Crystal  Symmetry  Method  Remark  net magnetization [μB/atom]
orthorhombic Pt<sub>2</sub>GdSr  Pmmn  DFT-r2SCAN  the magnetic order is undecided  0.00